Task: estimate the PBEsol result for the band of the Ge-H stretch of GeH bonded to Ge and two Si (one mode per cell) at the reacting site after the step SiH2Cl2(g) → SiHCl2* + H* (at two bonded surface atoms (bare Ge and bare Ge)) on Si(110) slab with H atoms on the remaining surface sites (lateral cell size 1.3 nm²) (remark: not checked against measurements; the product may have lower forms; rough, from few k-points).
Answer: in-plane infrared intensity I_x + I_y per cell 110 km/mol

Task: estimate the PBEsol result for the band of the bend of OH bonded to Hf and Si (mixed with the Si-O stretch of O bonded to Hf and Si; 2 modes per cell) at the reacting site after the step O-HfCl3* + NH3 → O-HfCl2(NH2)* + HCl (earlier: HfCl4 binds at O-H and loses Cl as HCl) on α-cristobalite SiO2(101) with 4.9 single silanols per nm² (1.6 nm² cell) (remark: not checked against measurements; the product may have lower forms).
Answer: IR intensity per cell with the field normal to the surface 460 km/mol